Calculated properties

DFT (r2SCAN) predicts that the (0 0 1) surface of SiO2 (space group P212121) has a surface energy of 2.1 J/m2. Measurements on SiO2 (amorphous) find a mean surface energy of 0.27 J/m² (surface enthalpy).

DFT (r2SCAN) gives the (0001) surface of Ca2AgO2Cl (space group R-3m) a surface energy of 0.6 J/m2.